Computed values

Li4SrTe2Br2 in P4/mmm was studied in DFT (PBE), where its density equals 3.252 g/cm³, its mean distance to the nearest neighbour equals 2.804 Å, its lattice constant a equals 4.695 Å, its lattice constant c equals 12.29 Å and its mean distance from the Te site to its 4 nearest neighbours equals 2.628 Å. ordered Al0.75Ga0.25Sb in P-43m, cubic (-1% biaxial strain in the (001) plane) was studied in DFT (PBEsol), where its density equals 4.603 g/cm³, its mean distance to the nearest neighbour equals 2.650 Å, its shortest distance from Ga to its first shell of neighbours equals 2.646 Å, its longest distance from Ga to its first shell of neighbours equals 2.646 Å and its strain normal to the (001) plane equals 0.963 %.